Formula, Symmetry, Method, Theoretical E_g^dir [eV]
YAl3O6, R3, LDA, 4.971